{"compound": "HfO2 + 3.12 at.% Sr + 3.12 at.% W (cation basis), orthorhombic Pbca, antipolar", "system": "cell and ions relaxed to zero stress, single Hf30SrWO64 SQS cell", "method": "r²SCAN+rVV10", "average Bader charge of Sr [e]": 1.59, "average Bader charge of Hf [e]": 2.73, "average Bader charge of W [e]": 3.14, "average Bader charge of O [e]": -1.35}